Calculations on TiVMn2S8 (space group P-1) (P-1 order with 67% unlike pairs) with r2SCAN+rVV10 yield a volume per atom of 18.3 A^3/atom.

With HSE06 hybrid DFT, we obtain for PdNb3 (space group #223) a volume per atom of 17.1 A^3/atom.